a-InGaZnO4 (6.9 OH/nm²), C atom (bonded to 3 H and N; one of 2 alike) of intact adsorbed SiH3(NMe2), adsorbate coverage of 0.86 per nm² by r2SCAN on r2SCAN+rVV10 geometries (remark: one small patch, and a learned potential made the glass; the surface is metastable, as it has a lower form; partly dissociated, with a bond stretched by over 18%) → ground-state q_Bader(C) 0.27 e, final-state partial charge on C from Bader analysis, including the charge of the core hole -0.78 e, adsorbate's uptake of Bader electrons in response to core ionisation (overstates the charge transfer) 0.14, CLS_max − CLS_min for C 1s over like atoms (initial state) 0.21 eV